First-principles data

| Crystal | Symmetry | Theory | Remark | Result |
|---|---|---|---|---|
| CaCd2ZnTe4 | R3m | r2SCAN+D4 | - | mean electronic relative permittivity 6.569; long-wavelength refractive index (mean over directions) 2.563 |
| monoclinic Cd3 Mg1 S3 Se1 | Pm, monoclinic | r2SCAN | - | mean electronic relative permittivity 5.136; long-wavelength refractive index (mean over directions) 2.266 |
| monoclinic B1 Ba1 Bi1 S4 | C2/m, monoclinic | PBEsol | - | mean electronic relative permittivity 7.523; long-wavelength refractive index (mean over directions) 2.743 |
| cubic barium calcium gold arsenide (BaCaAuAs) | F$\bar{4}$3m, cubic | PBEsol | doubtful | mean electronic relative permittivity 26.02; mean lattice thermal conductivity at 300 K 0.682 W/(m K); long-wavelength refractive index (mean over directions) 5.101 |